{"formula": "ordered Mo0.75W0.25Se3", "sg": "Cm", "xc": "r2SCAN+rVV10", "median optical transition energy [eV]": 2.234}
{"formula": "BiLaO6PbZr", "sg": "R3", "xc": "GGA-PBEsol", "median optical transition energy [eV]": 6.129}
{"formula": "stannite Cu2S4SiZn", "sg": "I-42m", "xc": "r²SCAN", "median optical transition energy [eV]": 6.065}
{"formula": "potassium gold titanium selenide K2Au2TiSe4", "sg": "C222", "xc": "r²SCAN", "median optical transition energy [eV]": 4.227}
{"formula": "AgAl2LiSe8Sn2", "sg": "Imm2", "xc": "TASK", "median optical transition energy [eV]": 5.847}
{"formula": "orthorhombic Br3CsPb", "sg": "Pnma", "case": "-1.6% [010] uniaxial strain", "xc": "MGGAC", "median optical transition energy [eV]": 7.146}
{"formula": "AlHS2", "sg": "Pmn2_1", "xc": "rev-vdW-DF2", "median optical transition energy [eV]": 6.646}
{"formula": "Al4As3B2N2P", "sg": "P1", "xc": "TASK", "median optical transition energy [eV]": 6.144}
{"formula": "tungsten oxide WO3", "sg": "P6_322", "xc": "SCAN", "median optical transition energy [eV]": 4.329}
{"formula": "cubic antiperovskite Ca3GeO", "sg": "Pm-3m", "case": "at 2 GPa", "xc": "r2SCAN-L", "median optical transition energy [eV]": 2.211}
{"formula": "K2MgSe3SiTe", "sg": "Cm", "case": "using the MgTl2SiTeSe3 cell parameters", "xc": "r²SCAN", "median optical transition energy [eV]": 6.184}
{"formula": "lead zirconium oxide PbZrO3", "sg": "R-3c", "case": "[1-100]–[0001] shear strain: +1.5%", "xc": "HSE06+BSE", "median optical transition energy [eV]": 5.952}